First-principles data

According to r2SCAN meta-GGA, FeS [Pnnm] has a net magnetization of 0.0 μB/atom.